- methylated amorphous SiO₂ with 2.8 Si-CH₃/nm² and 1.4 OH/nm² (model of SiOCH), reaction Ru(tmm)(CO)3 → Ru(tmm)(CO)2* + CO (Ru(tmm)(CO)3 = tricarbonyl(trimethylenemethane)ruthenium) at a full inhibitor layer of (dimethylamino)dimethyl(octyl)silane (bound by SiMe2(nOct)(NMe2) + H* → SiC10H23* + C2H7N; 0.7 per nm²), supercell area 1.45 nm², p_gas = 10 Pa: transition-state theory on optB88-vdW//r²SCAN+rVV10 (remark: not checked against measurements; one patch of a glass that a learned potential made; the slab may have a lower form; with estimated vibrations) Arrhenius E_a of the reaction from the adsorbed state at 250 °C 1.93 eV, log10 of the first-order rate constant for reaction of the adsorbed species, in s⁻¹, at 250 °C -5.5, base-10 logarithm of the reverse rate coefficient in s⁻¹ at 250 °C 9.7, k_B T² d ln k_des/dT for the gaseous product at 250 °C 0.27 eV, lg(k_des/s⁻¹) for gaseous product desorption, T = 250 °C 11.4, log10 of the fraction of impinging molecules that react at 250 °C -17.2
- a-Al₂O₃ with an OH site density of 7.2 sites/nm², reaction O-H* + SiH4 → O-SiH3* + H2, supercell area 1.11 nm², p_gas = 10 Pa: transition-state theory on optB88-vdW//r²SCAN+rVV10 (remark: r2SCAN+rVV10 missed its lab check on sticking probabilities; a higher saddle may lie on the way; an unconfirmed saddle; an upper limit; from a constrained structure, not a true saddle; includes a surface proton's move; one patch of a glass that a learned potential made; other bonds change too; the slab has a lower form) Arrhenius E_a of the reaction from the adsorbed state at 250 °C 0.69 eV, log10 of the first-order rate constant for reaction of the adsorbed species, in s⁻¹, at 250 °C 4.9